DFT results

| compound | space group | method | result |
|---|---|---|---|
| BrRb3S | Pnma, No. 62 | r2SCAN+rVV10 | hole mass (along b) 3.3 m_e; hole mass (along a) 19 m_e |
| Al3Ti4Zn | P4/mmm, No. 123 | DFT (r2SCAN) | bulk modulus 118 GPa |
| CaIr2Zr2 | I4/mmm, No. 139 | DFT (r2SCAN) | field gradient Vzz (Ca) 1.52 ×10²¹ V/m²; field gradient's asymmetry (Ca) 0.00; quadrupole coupling size (Ca) 1.50 MHz; highest NQR line (Ca) 0.321 MHz; field gradient Vzz (Zr) 7.48 ×10²¹ V/m²; field gradient's asymmetry (Zr) 0.00 |
| YbAl2Se4 | Cccm | DFT (r2SCAN) | formation energy -1.36 eV per atom |